Calculations on tetragonal AlCaZn₃(100) (I4mm) (film thickness 4.2 Å) with SOGGA yield a DOS within ~0.2 eV of EF of 0.563 states/eV per atom. With DFT (PBEsol), we obtain for rhombohedral Ni₄Pd₂Pt(112̄0) (R3m) (film thickness 4.0 Å) a DOS within ~0.2 eV of EF of 1.817 states/eV per atom, a spin polarization near the Fermi level of -71.75 % and a highest spin magnetic moment among all atomic sites of 0.926 μB. Calculations on tetragonal Al₄LaY₅(101) (P4/mmm) (film thickness 10.5 Å) with DFT (PBEsol) (remark: doubtful) yield a DOS within ~0.2 eV of EF of 0.957 states/eV per atom. Calculations on Ag3Al7 (C2/m) with r2SCAN-L yield a DOS within ~0.2 eV of EF of 0.321 states/eV per atom. With DFT (PBEsol), we obtain for tetragonal AuCuSn (I4/mmm) a DOS within ~0.2 eV of EF of 0.295 states/eV per atom. With DFT (r2SCAN), we obtain for tetragonal CoIr(001) (I4₁/amd) (film thickness 5.6 Å) a DOS within ~0.2 eV of EF of 0.913 states/eV per atom, a spin polarization near the Fermi level of -26.17 % and a highest spin magnetic moment among all atomic sites of 2.021 μB. With TM, we obtain for tetragonal Au₅Hf₃ (P4/mmm) a DOS within ~0.2 eV of EF of 0.558 states/eV per atom. With r2SCAN+SOC, we obtain for hexagonal Ag₂AlBa(101̄0) (P6₃/mmc) (film thickness 4.0 Å) a DOS within ~0.2 eV of EF of 0.835 states/eV per atom.